Computed values

NiGa2 [I4/mmm] by DFT-r2SCAN -> perceptual lightness L* 77, CIELAB a* 2, b* coordinate in CIELAB colour space 3, CIELAB chroma 3